Simulation summary

Calculations on orthorhombic Fe8Co6MnNi [Fmmm, no. 69] with r²SCAN yield an average distance from Mn to its 14 nearest neighbors of 2.637 Å.